Computed values

compound, space group, method, volume [Å³ per atom]
Cu4TiS4, I-42m, hybrid DFT (HSE06), 17.7
La2Ni3ZnSi4, P-4m2, DFT (r2SCAN), 16.5